First-principles data

V3Os5CuGe in R3m, element: Ge
functional: r2SCAN, harmonic
RMS displacement of Ge along one axis at 298 K (r2SCAN): 0.061 Å